compound, symmetry, case, theory, result
Cs3TlF4, R3m, (0001)-plane biaxial strain: +2%, GW (G0W0@r2SCAN), calculated band gap 6.70 eV
cubic perovskite caesium magnesium chloride, -, -, HSE06+BSE, refractive index at 589 nm with excitons 1.868
barium dioxide, Cmcm, -, GGA-PBEsol, calculated band gap 2.57 eV
NbVAu8, Cmmm, -, r2SCAN+D3(BJ), volume 16.9 Å³/atom